| compound | space group | case | functional | gaps to the conduction edge at other points (zone-boundary point k = (0.5, 0, 0.5)) [eV] | gaps to the conduction edge at other points (near k = (0.46, 0, 0.84)) [eV] |
|---|---|---|---|---|---|
| Mg0.233Ca0.767CN2 | R-3m | random alloy | hybrid DFT (HSE06) | 5.25 | 5.34 |